Computed values

crystal, symmetry, system, theory, result
In3AlAsSb3, Pmm2, "Cd substituting for Al, 1 in 4", DFT-HSE06, calculated width of the largest electronic gap close to EF 0.433 eV; calculated E_gap (HOMO-LUMO) 0.000 eV
Co3NiCu10 intermetallic, "C2, no. 5", -, DFT-r2SCAN, "mean density of states in a window of roughly ±0.4 eV centred on EF 0.524 states/eV per atom; spin polarization near the Fermi level -38.26 %; largest single-site spin moment (m_max) 1.903 μ_B; energy of mixing ΔE_mix (reference states: Co2Cu5 and Ni2Cu5, both in space group Immm) -5.435 meV per atom"